ordered CrSn1.5Si0.5 (space group No. 5) by DFT-PBEsol (remark: not the ground state; doubtful: the cell and its end members may not have kept one structure) => energy of mixing from CrSi2 and CrSn2 in the Fddd structure 189.4 meV/atom